Calculated properties

Q: What does r2SCAN on HSE06 geometries give for a pair made of H at an interstitial site and a Sc substitutional on Mg (H$_\text{i}$–Sc$_\text{Mg}$) in MgO (magnesium oxide) (charge +1, spin 1/2, about C3v symmetry, nucleus: Sc with 1 H at 1.93 Å and 6 O at 2.11 to 2.13 Å, part of the defect, 1.93 Å from the atom with the most spin) (remark: transition-metal guests' couplings missed their lab check; this charge is never the stable one)?
A: The a$_{iso}$(⁴⁵Sc) is -7.53 MHz and the axial ⁴⁵Sc HFC parameter b (A$_{∥}$ = A$_{iso}$ + 2b) is 7.96 MHz.

Task: estimate the HSE result for B on Ga's site next to Sc on Ga's site in wurtzite GaN (space group P63mc) (charge +1, spin 1/2, about Cs symmetry, nucleus: Sc with 4 N at 2.05 to 2.16 Å, part of the defect, 3.17 Å from the atom with the most spin) (remark: transition-metal guests' couplings missed their lab check).
Answer: a$_{iso}$(⁴⁵Sc) -0.86 MHz and axial ⁴⁵Sc HFC parameter b (A$_{∥}$ = A$_{iso}$ + 2b) 0.41 MHz

Q: What does r2SCAN on HSE06 geometries give for a pair made of a Sc substitutional on Hf and a Nb substitutional on Hf (Sc$_\text{Hf}$–Nb$_\text{Hf}$) in monoclinic HfO$_{2}$ (space group P2$_{1}$/c) (charge -1, spin 1/2, about C1 symmetry, nucleus: Sc with 7 O at 2.06 to 2.31 Å, part of the defect, 3.85 Å from the atom with the most spin) (remark: transition-metal guests' couplings missed their lab check)?
A: The a$_{iso}$(⁴⁵Sc) is 4.06 MHz and the axial ⁴⁵Sc HFC parameter b (A$_{∥}$ = A$_{iso}$ + 2b) is 0.80 MHz.

Q: What does r2SCAN on HSE06 geometries give for a pair made of a Sc substitutional on Si and a C-on-Si antisite (Sc$_\text{Si}$–C$_\text{Si}$) in 4H-SiC (space group P6$_{3}$mc) (4H polytype, charge 0, spin 1/2, on the hexagonal site of Si and the quasi-cubic site of Si, about Cs symmetry, nucleus: Sc with 4 C at 2.10 to 2.23 Å, part of the defect, 3.0 Å from the atom with the most spin) (remark: transition-metal guests' couplings missed their lab check)?
A: The a$_{iso}$(⁴⁵Sc) is 4.03 MHz and the axial ⁴⁵Sc HFC parameter b (A$_{∥}$ = A$_{iso}$ + 2b) is 1.55 MHz.

Task: estimate the DD-PBE0 on HSE06 geometries result for Be on Al's site next to Sc on Al's site in wurtzite AlN (space group P63mc) (charge 0, spin 1/2, about C1 symmetry, nucleus: Sc with 4 N at 2.04 to 2.08 Å, part of the defect, 3.78 Å from the atom with the most spin) (remark: transition-metal guests' couplings missed their lab check).
Answer: a$_{iso}$(⁴⁵Sc) -0.15 MHz and axial ⁴⁵Sc HFC parameter b (A$_{∥}$ = A$_{iso}$ + 2b) 0.44 MHz

Q: What does PBEsol on HSE06 geometries give for a pair made of a Sc substitutional on Hf and an Al substitutional on Hf (Sc$_\text{Hf}$–Al$_\text{Hf}$) in HfZrO$_{4}$ (hafnium zirconium oxide) (space group Pc) (polar orthorhombic phase, Hf and Zr in alternate (001) planes, charge -1, spin 1/2, about C1 symmetry, nucleus: Sc with 7 O at 2.04 to 2.58 Å, part of the defect, 2.58 Å from the atom with the most spin) (remark: transition-metal guests' couplings missed their lab check; this charge is never the stable one)?
A: The a$_{iso}$(⁴⁵Sc) is -4.58 MHz and the axial ⁴⁵Sc HFC parameter b (A$_{∥}$ = A$_{iso}$ + 2b) is 1.03 MHz.